Calculated properties

crystal & system & method & CQ(³³S) [MHz] & N↑ − N↓ in the atom's Voronoi cell [electrons] \\
\hline
4H-carborundum & beryllium–sulfur complex (Be_Si–S_C), 4H polytype, charge +1, spin 1/2, on the hexagonal site of Si and the quasi-cubic site of C, about C1 symmetry, nucleus: S with 1 Be at 2.09 Å and 3 Si at 2.17 to 2.19 Å, part of the defect, 3.08 Å from the atom with the most spin & PBEsol on HSE06 geometries & 9.80 & 0.020 \\